Within r2SCAN+rVV10, Pmc21 AlInN2(010) [wurtzite (10-10)] on R-3m SrZrN2(10-14) is found to have a work of separation of 1.29 J m-2, a shortest film–substrate distance of 2.28 angstrom and an interfacial dipole shift of 1.91 eV.